DFT results

triclinic C$_{14}$N$_{2}$H$_{6}$SeS in P1, under an applied pressure of 6 GPa | TASK | calculated direct band gap 1.806 eV